According to r2SCAN, BP3N6 [P1] has a density of 3.14 g/cm³, an energy above competing phases of 60 meV/atom and a cohesive energy of 5.06 eV/atom.